Calculated properties

Zr2CN [P4/mmm], -3% uniaxial strain along [001]; DFT (LDA); average volume per atom 11.8 Å^3/atom
SnGe2Si2 [Cm], +1.5% biaxial strain in the (001) plane; GFN1-xTB (tight binding); average volume per atom 25.0 Å^3/atom
Ag2PdGe [P3m1], at 5 GPa; PET-MAD-S 1.6 (machine-learned potential); average volume per atom 16.1 Å^3/atom
Cs2CoSe2 [Ibam], -0.8% biaxial strain in the (100) plane; DFT-PBEsol (remark: not the ground state); average volume per atom 33.2 Å^3/atom
Sr2ZrTiO6 [I4/m], at 6 GPa; CHGNet 0.3.0 (machine-learned potential); average volume per atom 12.8 Å^3/atom
GdZnPO [R-3m]; MACE-MPA-0 (machine-learned potential); average volume per atom 17.1 Å^3/atom
WAg [Pm-3m]; DFT-r2SCAN; average volume per atom 16.3 Å^3/atom
AlInGa6Sb6As2 [Imm2], -2.4% uniaxial strain along [010]; DFT-PBE; average volume per atom 28.9 Å^3/atom
Na4AgF3Br2 [Immm], +1% uniaxial strain along [010]; DFT-PBEsol; average volume per atom 18.4 Å^3/atom
KLiNb2S6 [R32]; DFT (LDA); average volume per atom 20.2 Å^3/atom
TiTa2V5C4 [P3m1], -3% biaxial strain in the (0001) plane; DFT-PBE; average volume per atom 11.5 Å^3/atom
Zn2HfGeO6 [R3]; DFT-PBE; average volume per atom 11.0 Å^3/atom
SrScB4C4 [P4/m], -2% uniaxial strain along [110]; DFT-PBEsol; average volume per atom 10.1 Å^3/atom
CdHg3S4 [P3m1]; WC; average volume per atom 25.5 Å^3/atom
Mn3Co2Ni7 [P2/m], +0.8% biaxial strain in the (001) plane; MEAM (force field); average volume per atom 11.4 Å^3/atom
BaPbO2 [P4/mmm]; MACE-MPA-0 (machine-learned potential); average volume per atom 20.1 Å^3/atom